DFT results

## La₂Ag₂SiSn [P3m1], neutral missing silicon atom, pure-element reservoirs, 24-atom supercell
HSE06 hybrid DFT results
remark: doubtful: it includes the strain energy of another functional's geometry
ΔE_f: 2.42 eV

## YPdZn [P6̄2m]
AM05 results
calculated band gap: 0.00 eV

## ScPt2Ag [I4/mmm], neutral Ag-on-Pt antisite, 32-atom cell, from the pure elements
PET-MAD-S 1.6 (machine-learned potential) results
ΔE_f: 1.18 eV

## MnFe₄Co [P3m1]
MEAM (force field) results
modulus of rigidity (Hill average): 50.02 GPa
E_VRH: 137.1 GPa
C11: 244.4 GPa
C12: 150.2 GPa
C13: 126.6 GPa
C33: 291.6 GPa

## Zr₄C₂O [C2/m]
GGA-PBEsol results
frequency of the lowest Γ-point optical mode (negative values denote imaginary frequencies): 177.6 1/cm

## CsC₂N₅ [C2/c], (001)-oriented surface, 15.0 Å thick film
r2SCAN+SOC results
remark: doubtful: it includes the strain energy of another functional's geometry
surface energy: 0.08 J/m^2

## SrLaY₂Co [P4/mmm], neutral missing strontium atom, pure-element reservoirs, 30-atom supercell
r2SCAN+rVV10+SOC results
remark: doubtful: it includes the strain energy of another functional's geometry
ΔE_f: 1.32 eV

## CeGa₂ [P6/mmm], neutral missing gallium atom, 24 atoms/cell
GGA-PBEsol results
average outward breathing displacement of the defect's nearest neighbours: -0.149 Å
maximum atomic displacement in the host lattice: 0.149 Å

## La₂PbI₂ [R3̄m], two-dimensional (2D) nanosheet, 1L
HSEsol results
calculated band gap: 0.57 eV

## MnB2SnO6 [R-3], neutral H interstitial, 40-atom cell
GGA-PBEsol results
calculated largest eigenvalue gap in the neighborhood of the Fermi level: 0.624 eV
calculated E_gap (HOMO-LUMO): 0.138 eV

## CaY2ZrO6 [R3], Ti substituting for Y (site 2 of 2), 1 in 8
r2SCAN meta-GGA results
total spin magnetic moment of the cell: 1 μ_B
largest single-site spin moment (m_max): 0.736 μ_B

## In₃Ga₃P₅As [Pm], neutral arsenic-on-gallium antisite (site 2 of 3), 24 atoms/cell
GGA-PBEsol results
total spin magnetic moment of the cell: 0.079 μ_B
largest single-site spin moment (m_max): 0.014 μ_B

## Y₄AuCu₂Zn [R3̄m], (101̄0)-oriented surface, 4.3 Å thick film
r2SCAN meta-GGA results
calculated band gap: 0.00 eV

## Hf₆GeAs₂ [P31m], neutral oxygen interstitial, pure-element reservoirs, 27-atom supercell
r2SCAN meta-GGA results
remark: doubtful
ΔE_f: -3.85 eV

## TiRh3In2 [P4/mmm], Ta substituting for Ti, 1 in 4
DFT-LDA results
remark: doubtful: it includes the strain energy of another functional's geometry
substitution energy: 0.93 eV

## MgP₄ [P2₁/c]
DD-r2SCANH results
calculated largest eigenvalue gap in the neighborhood of the Fermi level: 1.292 eV
calculated E_gap (HOMO-LUMO): 1.292 eV

## SnZnTe2 [P63mc]
PET-OMAD-S+D3(BJ) (machine-learned potential) results
frequency of the lowest Γ-point optical mode (negative values denote imaginary frequencies): 19.66 1/cm

## Y₄As₃Te [Pmmm], selenium substituting for tellurium, on 1 of 4 sublattice sites
r2SCAN meta-GGA results
electronic density of states near the Fermi level (within about 0.4 eV): 0.234 states/eV per atom

## YbMgSn [P31m], neutral missing ytterbium atom, pure-element reservoirs, 27-atom supercell
PET-OMat-S (machine-learned potential) results
ΔE_f: 1.48 eV

## Cs2IrClBr5 [I4mm]
HSE06 hybrid DFT results
electronic density of states near the Fermi level (within about 0.4 eV): 0.046 states/eV per atom
degree of spin polarisation around E_F: -67.20 %
largest single-site spin moment (m_max): 0.674 μ_B

## SnGe4Si9 [R3m], neutral Si vacancy (site 8 of 9), 42-atom cell
r2SCAN+rVV10 results
electronic density of states near the Fermi level (within about 0.4 eV): 0.121 states/eV per atom

## Pt₂GeSn [Pmmn], (100)-oriented surface, 7.9 Å thick film
MS-B86bl results
calculated band gap: 0.00 eV

## Ir₂CoAl₄ [R3̄m], (0001)-oriented surface, 6.6 Å thick film
HISS+SOC results
remark: doubtful: it includes the strain energy of another functional's geometry
surface energy: 1.72 J/m^2

## WSTe [F4̄3m], (001)-oriented surface, 10.2 Å thick film
v2-sregTM results
electronic density of states near the Fermi level (within about 0.2 eV): 0.582 states/eV per atom

## YTlSeTe [P-6m2]
HSEsol results
calculated minimum direct energy gap: 2.438 eV
directional harmonic mean hole mass ⟨1/m_h*⟩⁻¹: 0.241 m_0

## Ag₃In₅Sn [Cm], neutral missing indium atom (site 2 of 5), 27 atoms/cell
r2SCAN meta-GGA results
electronic density of states near the Fermi level (within about 0.4 eV): 0.398 states/eV per atom

## MgPb₃S₄ [R3̄m], (101̄0)-oriented surface, 5.8 Å thick film
GGA-PBEsol results
surface energy: 0.52 J/m^2

## InGa₃PAs₃ [P1], (010)-oriented surface, 6.0 Å thick film
HSEsol results
calculated minimum direct energy gap: 1.184 eV

## Hf2S [P-3m1], (11-20) surface, 8.5 Å film
HSE06 hybrid DFT results
calculated band gap: 0.00 eV

## Ca₂TiRh₄As₃ [P4̄m2], neutral native calcium interstitial, 30 atoms/cell
r2SCAN+SOC results
electronic density of states near the Fermi level (within about 0.4 eV): 0.525 states/eV per atom

## Sc₃FeSi₃ [C2/m], titanium substituting for scandium (10-fold site), on 1 of 18 sublattice sites
r2SCAN+SOC results
electronic density of states near the Fermi level (within about 0.4 eV): 0.587 states/eV per atom

## Ta₂W₂SSe₇ [Pm], neutral copper interstitial, pure-element reservoirs, 24-atom supercell
r2SCAN+rVV10 results
ΔE_f: -0.17 eV